compound & system & functional & remark & migration barrier of the interstitial O (along [-111]) [eV] & migration barrier of the interstitial O (along [1-12]) [eV] \\
\hline
O diffusion along the coincidence interface of Mo(110) with two sheets of graphene & commensurate 16:22 surface cells, θ = 6.2°, ε(graphene) = -0.1%, -2.6% & rev-vdW-DF2 & the same calculation in r2SCAN missed its lab check; an idealized interface & 1.72 & 1.72 \\